{"compound": "CrRh3", "space_group": "Pm-3m", "method": "r2SCAN-L", "mean atomic volume [A^3/atom]": 13.7}